Computed values

Hf8MoPt2 (space group C2/m) / r²SCAN / mean Bader basin volume (Hf): 17.6 Å³ / mean Bader basin volume (Mo): 27.9 Å³ / mean Bader basin volume (Pt): 28.9 Å³
cesium lead plutonium iodide (CsPbPuI6) (space group P312) / r²SCAN+U / volume: 54.8 Å³/atom
Ag2 Br2 I1 Rb1 (space group P21/m) / r²SCAN+rVV10 / theoretical least direct gap: 2.35 eV / theoretical band gap with spin-orbit coupling: 2.23 eV
Ba1 F1 Ge1 (space group R-3m) / r²SCAN / reflectance (450 nm): 37 % / reflectance (550 nm): 34 % / reflectance (633 nm): 36 % / reflectance (650 nm): 35 %